At the ωB97M-V//ωB97X-D3(BJ) level, electron-impact dissociative attachment of GeOCl₂ gas forming GeOCl and Cl⁻ (remark: not checked against measurements) shows a thermodynamic threshold (T = 0 K) of -0.31 eV. According to r2SCAN-D4//ωB97X-D3(BJ), the gas-phase dissociative ionization e⁻ + SnH2Et2 → SnHEt2 + H⁺ + 2 e⁻ (remark: not checked against measurements) has a thermodynamic threshold (T = 0 K) of 16.69 eV. At the CCSD(T)//ωB97X-D3(BJ) level, the gas-phase dissociative ionization e⁻ + AsOCl2 → AsOCl⁺ + Cl + 2 e⁻ (remark: not checked against measurements) shows a thermodynamic threshold (T = 0 K) of 12.00 eV. According to r2SCAN-D4//ωB97X-D3(BJ), the gas-phase dissociative ionization e⁻ + SiMe2(OSiH3) → SiMe(OSiH3) + CH3⁺ + 2 e⁻ (remark: not checked against measurements) has a thermodynamic threshold (T = 0 K) of 12.58 eV.